{"formula": "ZrSi3O8", "sg": "Fmm2", "case": "(100) in-plane biaxial strain of +3%", "xc": "r²SCAN", "computed direct gap E_g,dir [eV]": 4.977}
{"formula": "ordered W0.5Mo0.5Te2", "sg": "Pmma", "case": "+1% axial strain in the [001] direction", "xc": "rVV10", "average volume per atom [Å³ per atom]": 27}
{"formula": "NaInS2", "sg": "R-3m", "xc": "GGA-PBEsol", "lowest Γ-point phonon frequency excluding acoustic modes (imaginary reported as negative) [cm⁻¹]": 122.4}
{"formula": "BN", "case": "sheet", "xc": "GGA-PBE", "computed direct gap E_g,dir [eV]": 4.680}
{"formula": "Al6As5Sb", "sg": "P3m1", "case": "(0001) in-plane biaxial strain of +1%", "xc": "PET-MAD-S 1.6 (machine-learned potential)", "average volume per atom [Å³ per atom]": 24}
{"formula": "In5AlN3Sb3", "sg": "Pm", "xc": "GGA-PBE", "mass per unit volume [g/cc]": 5.622, "avg. NN distance r_NN [Å]": 2.292, "a [Å]": 8.157, "lattice parameter b [Å]": 3.365, "unit-cell edge length c [Å]": 10.85, "β angle of the conventional unit cell [°]": 91.28}
{"formula": "CO2", "sg": "Ima2", "xc": "GLLB-SC", "orientationally averaged effective hole mass (harmonic average) [mₑ]": 3.788}
{"formula": "MnFeNi", "sg": "Imm2", "case": "+2.4% biaxial strain in (001), no Poisson relaxation", "xc": "GGA-PBEsol", "remark": "doubtful", "avg. NN distance r_NN [Å]": 2.405, "shortest bond length from Mn to its first coordination sphere [Å]": 2.401, "longest center-to-vertex distance in the Mn coordination polyhedron [Å]": 2.490}
{"formula": "InAlPSb", "sg": "R3m", "case": "in the InAlAsSb lattice", "xc": "GGA-PBE", "avg. NN distance r_NN [Å]": 2.748, "P-site bond length averaged over the 6 nearest neighbours [Å]": 2.729}
{"formula": "BaSnZrNbO6", "sg": "F-43m", "xc": "GGA-PBEsol", "electronic density of states near the Fermi level (within about 0.2 eV) [states/eV per atom]": 0.346}
{"formula": "CsRbSnBr2Cl4", "sg": "I-4m2", "xc": "MACE-MPA-0 (machine-learned potential)", "average volume per atom [Å³ per atom]": 35}
{"formula": "wurtzite CdTe", "sg": "P6_3mc", "case": "(0001) in-plane biaxial strain of -0.8%", "xc": "r2SCAN+rVV10", "energy difference ΔE with respect to the unstrained lattice [meV/atom]": 1.200, "mean in-plane stress (negative in compression) [GPa]": -0.602}
{"formula": "TaP", "sg": "I4_1md", "case": "-4.5% axial strain in the [100] direction", "xc": "r²SCAN", "average volume per atom [Å³ per atom]": 15}
{"formula": "Ni2Sn", "sg": "P6_3/mmc", "xc": "LDA", "ΔE_f [eV/atom]": -0.1}
{"formula": "ordered Cu3Al0.5Ga0.5", "sg": "Pmm2", "case": "at a pressure of 10 GPa", "xc": "GGA-PBEsol", "average volume per atom [Å³ per atom]": 11}
{"formula": "TiMo3S4Se4", "sg": "Pmm2", "case": "+2% biaxial strain in the (010) plane", "xc": "GFN1-xTB (tight binding)", "remark": "doubtful: it relaxed to a cell whose proportions differ from the given one's by over 8%", "electronic density of states near the Fermi level (within about 0.4 eV) [states/eV per atom]": 0.400, "energy difference ΔE with respect to the unstrained lattice [meV/atom]": -2.523, "mean in-plane stress (negative in compression) [GPa]": 2.857}
{"formula": "BaRu2", "sg": "P6/mmm", "xc": "GGA-PBEsol", "average volume per atom [Å³ per atom]": 25}
{"formula": "ordered Ge0.5Si0.5O2", "sg": "R-3m", "xc": "PW91", "remark": "doubtful: it includes the strain energy of another functional's geometry", "ΔE_f [eV/atom]": -2.1}
{"formula": "PbO", "case": "sheet", "xc": "LDA", "ionization energy [eV]": 5.0}
{"formula": "RbF", "sg": "Fm-3m", "case": "+2% axial strain in the [110] direction", "xc": "LDA", "mass per unit volume [g/cc]": 4.223, "avg. NN distance r_NN [Å]": 2.730, "shortest bond length from F to its first coordination sphere [Å]": 2.730, "longest center-to-vertex distance in the F coordination polyhedron [Å]": 2.744, "average Poisson strain [%]": -0.718, "experiment": "unstrained RbF (rock salt, Fm-3m): density = 3.843 g/cm³ (polycrystal)"}
{"formula": "TiPBr", "sg": "P-6m2", "xc": "LDA", "average volume per atom [Å³ per atom]": 21}
{"formula": "K6TaNbO16", "sg": "C2", "case": "(001) in-plane biaxial strain of -1%", "xc": "GGA-PBE", "longest center-to-vertex distance in the Ta coordination polyhedron [Å]": 2.074, "strain component in the direction normal to (001) [%]": 0.920}
{"formula": "Pb3V2O7", "sg": "Ccce", "xc": "PBE+U", "net spin moment [μ_B/atom]": 0.0}
{"formula": "Ti2Si3C5", "sg": "P3m1", "xc": "PET-OMat-S (machine-learned potential)", "average volume per atom [Å³ per atom]": 12}